Simulation summary

## AgCrO$_{3}$F [C2/m], 2D sheet, 2 monolayers
HSEsol results
remark: doubtful
hole eff. mass (directional harmonic avg.): 4.658 m_0

## NiAu2Sn4 [C2/m], (110) surface, 7.7 Å film
r2SCAN results
electron work function: 4.34 eV

## RbMgAgTe$_{2}$ [I$\bar{4}$m2]
SevenNet-0 (machine-learned potential) results
Hill-averaged shear modulus G$_{H}$: 5.44 GPa
Hill-averaged Young's modulus: 14.16 GPa
elastic stiffness constant C$_{11}$: 32.13 GPa
elastic stiffness constant C$_{12}$: 7.87 GPa
elastic stiffness constant C$_{13}$: 6.06 GPa
elastic stiffness constant C$_{33}$: 13.11 GPa

## BeHgS$_{2}$ [Pna2$_{1}$], (100) facet, 9.6 Å thick film
PBEsol results
electron affinity (EA): 4.27 eV

## In$_{3}$Al$_{2}$P$_{3}$Sb$_{2}$ [Cm], (010) facet, 4.2 Å thick film
PBEsol+D3(BJ) results
calculated lowest direct bandgap: 1.849 eV

## CaAuSb [P6$_{3}$mc], (10$\bar{1}$0) facet, 8.1 Å thick film
PBEsol results
ionization potential (IP): 4.33 eV

## HfRhPdSn [F$\bar{4}$3m]
PET-OMAD-S (machine-learned potential) results
remark: without LO-TO splitting
highest-frequency Γ mode without LO–TO splitting: 156 cm^-1

## Zr$_{5}$P$_{2}$S$_{4}$ [R$\bar{3}$m], point defect C$_{\mathrm{P}}$, 1/6 substitution
LDA results
remark: doubtful: it includes the strain energy of another functional's geometry
ΔE$_{sub}$: 1.35 eV